Compound  Symmetry  System  Functional  Cutoff frequency for 50% of the phonon heat transport [cm-1]  Cutoff frequency for 90% of the phonon heat transport [cm-1]
yttrium copper gold oxide (Y<sub>2</sub>CuAuO<sub>4</sub>)  P-6m2, No. 187  at 600 kelvin  DFT (r2SCAN)  50  196